First-principles data

## B2Br3I3 (P-6), at 3 GPa
DD-RSH-CAM results
calculated smallest direct gap: 4.047 eV